Calculated properties

Crystal  System  Method  Remark  Voronoi atomic spin population ρ [electrons]  Local s-channel spin population (PAW-sphere projection) [electrons]  Spin-up minus spin-down p occupation in the atom's PAW sphere [electrons]  d-projected spin magnetization within the atom's PAW sphere [electrons]
zinc-blende SiGe  nearest-neighbor P$_{\mathrm{Si}}$–H$_{\mathrm{i}}$ pair, an ordered alloy, charge +1, spin 1/2, about C3v symmetry, nucleus: Ge with 4 Si at 2.39 to 2.40 Å, 3.62 Å from the atom with the most spin, mean of 3 alike  HSE06  this charge is never the stable one  0.022  0.003  0.007  0.002